First-principles data

monoclinic CaF₆Se [C2/m] was studied in PBEsol, where its median energy of the optical transitions equals 8.388 eV. Within HSE06+BSE, trigonal Ge₂In₂O₅ [P-3m1] is found to have a median energy of the optical transitions of 4.446 eV. Within r2SCAN, monoclinic Cu₂MgSSiTe₃ [Pc] is found to have a median energy of the optical transitions of 4.503 eV. orthorhombic trilithium nitride [Cmcm] was studied in r2SCAN, where its median energy of the optical transitions equals 5.604 eV and its energy relative to the Pm-3m structure equals -9.22 meV/atom. YInCu2Te4 [P2/m] was studied in r2SCAN, where its median energy of the optical transitions equals 3.025 eV. Within PBEsol, orthorhombic silver aluminium oxide ((001)-plane biaxial strain: +0.5%) is found to have a median energy of the optical transitions of 7.200 eV, an energy relative to the unstrained cell of 0.204 meV/atom and a mean in-plane stress, positive in tension of 0.694 GPa. Within HSE06, AgGaSeSO8 [Cm] is found to have a median energy of the optical transitions of 12.25 eV. ilmenite-type calcium metastannate (+1.5% shear, axes [1-100] and [11-20]) was studied in r2SCAN, where its median energy of the optical transitions equals 9.592 eV, its energy relative to the unstrained cell equals 0.597 meV/atom and its shear stress equals 0.948 GPa. monoclinic HS₂Sb [C2/m] was studied in r2SCAN+D3(BJ), where its median energy of the optical transitions equals 4.392 eV. Within DSH, tetragonal calcium fluoride hydride [P4₂22] is found to have a median energy of the optical transitions of 12.32 eV. YSc3O6 [R-3] was studied in TASK, where its median energy of the optical transitions equals 9.366 eV. tetragonal Ga₂InN₅Y₂ [I4mm] (lattice fixed to that of Sc₂InGa₂N₅) was studied in r2SCAN, where its median energy of the optical transitions equals 6.303 eV. Within TPSS, tetragonal Al₂PSb [I-42d] is found to have a median energy of the optical transitions of 4.162 eV. Within PBEsol, orthorhombic Al₂GaN₃ [Imm2] is found to have a median energy of the optical transitions of 7.925 eV. PbBF5 [Pmn21] (on the lattice of BaBF5) was studied in PBEsol, where its median energy of the optical transitions equals 8.757 eV. Within HSE06+BSE, orthorhombic Cd₂Pb₂SeTe₃ [Amm2] is found to have a median energy of the optical transitions of 3.530 eV.